amorphous InGaZnO₄ with a low mass density of 4.75 g cm⁻³, In atom (neighbours O at 2.07, 2.09, 2.09, 2.11 and 2.26 Å; nearest metal Ga at 3.34 Å; 2.65 Å from the defect) at interstitial H (charge +1; as a hydroxyl; nearest metals In at 2.5 Å, In at 2.5 Å, Zn at 2.6 Å, In at 2.7 Å and In at 2.7 Å); LAK ΔSCF on r2SCAN geometries (remark: not checked against measurements; a learned potential made the glass; without the cell's charged background, about 0.2 eV higher per unit of positive charge); In 3d core-level binding energy shift relative to the In average in the defect-free film 0.20 eV
OH-terminated amorphous SiO₂ (4.1 OH/nm²), reaction O-H* + (O)2WF4* → (O)3WF3* + HF (later ligand exchange; following O-H* + WF6 → O-WF5* + HF and then O-H* + O-WF5* → (O)2WF4* + HF; the grafted W is bonded to two O of the surface), 1.45 nm² supercell; RPBE//r2SCAN+rVV10 (remark: not checked against measurements; may be largely strain; one patch of a glass that a learned potential made); reaction energy to the separated products 1.02 eV; ΔE_r to the adsorbed product state, prior to desorption 2.36 eV
a vacancy of O at the 180° domain wall on (010) in polar orthorhombic (Pca21) HfO2, with the tetragonal pattern reversed and the polar layers in register, which is locally Pbca, charge 0, defect at (0.25, 0.25, 0.25) of the non-polar parent's cell, 4-fold O site, one defect per 53 Å² of wall; r2SCAN+rVV10 (remark: not checked against measurements); E_b to the domain wall (positive if attractive) 0.006 eV; absolute difference in defect energy between the two domains 0.000 eV
*CH₃C(C)C(CH₂)CH₃ → *CH₃C(CH₂)C(C)CH₂ + *H over Ru(101̄5); rev-vdW-DF2 (remark: not checked against measurements); reaction energy with each species adsorbed separately -0.45 eV
initially bare Si(100), with buckled dimers (p(2×2)), after adsorbing 1.7 HF per nm², 1.18 nm² cell; rev-vdW-DF2//r2SCAN+rVV10 (remark: r2SCAN+rVV10 missed its lab check on level shifts); shift of the vacuum level from the unmodified surface, relative to the potential deep in the slab 0.23 eV
N2H4 adsorbed on Mo(110) precovered with 1.7 (CH3)3CN per nm², 1.75 nm² cell; rev-vdW-DF2; shortest interfacial N–Mo bond, adsorbate N to surface Mo 2.28 angstrom; N–H bond length in the adsorbate 1.03 angstrom; N–N bond distance in the adsorbate 1.47 angstrom